Simulation summary

## aluminum antimonate (AlSbO4) (I4_1md)
the study of doping limits (r2SCAN+rVV10, against HSE06's band edges) results
p-type doping limit above the VBM: 1.23 eV
EC − EF at the n-type doping limit: -0.01 eV